First-principles data

GGA-PBEsol run on orthorhombic BaCl2 (space group Pnma), La substituting for Ba, 12.5% La finished: a-axis length = 7.705 Å, b-axis lattice constant = 4.588 Å, c lattice constant = 9.451 Å, mean distance between the dopant and its 9 nearest neighbours = 3.087 Å, volume change per atom = -1.931 %
GGA-PBE run on MoTaSe3Te (space group P3m1), Sb_Se (site 2 of 3), doped with 3.7% antimony (remark: doubtful: the cells may differ in a second way, such as a distortion that only some of them made, so their differences needn't come from the stated change) finished: average DOS within approximately ±0.4 eV of the Fermi level = 0.364 states/eV per atom
GGA-PBEsol run on L1₁-ordered CuPt, (10-10) face, 5.4-Å-thick slab finished: average DOS within approximately ±0.2 eV of the Fermi level = 0.809 states/eV per atom
PET-OMAD-S (machine-learned potential) run on NbBiCl (space group P3m1) (remark: doubtful: it includes the strain energy of another functional's geometry) finished: formation energy per atom = -0.53 eV per atom